First-principles data

Formula; Space group; System; Functional; Result
LuNbO4; P2_1; -; PBE0@PBE; computed smallest direct gap 5.779 eV
Sr2PbSnO6; Fm-3m; -; MACE-MPA-0 (machine-learned potential); cell volume per atom 14.8 A^3/atom
MgSnS2; P4/nmm; external pressure of 4 GPa; r²SCAN+rVV10; relative change in volume ΔV/V0 -14.73 %
WMoO6; P4mm; -0.8% biaxial strain in the (001) plane; DFT-PBEsol; "E(ε) − E(0) 2.560 meV per atom; mean in-plane normal stress in the tension-positive convention -3.408 GPa"